When Ba2MnB2O6 [C2/m, #12] (↑↓↑↓ spin stacking of (001) planes) is calculated with DD-RSH-CAM, the largest spin moment on one atom is 4.687 μB.